| compound | symmetry | method | remark | result |
|---|---|---|---|---|
| Al3BN4 | Cm | DFT-PBEsol | - | harmonic average of the effective mass of holes over crystal directions 0.782 m_e |
| LiLaP<sub>2</sub>O<sub>7</sub> | I-4m2 | revTPSS | doubtful | density of states within about 0.4 eV of the Fermi energy 0.040 states/eV per atom |